| formula | space group | functional | remark | ω_max(Γ) [cm^-1] |
|---|---|---|---|---|
| HfRh6Ga | P4/mmm | GGA-PBEsol | without LO-TO splitting | 226 |